DFT results

* fluorite-type PtSn2, platinum-site cobalt (Co(Pt)), 1/8 substitution: HISS (remark: doubtful) density of states within about 0.4 eV of the Fermi energy 0.231 states/eV per atom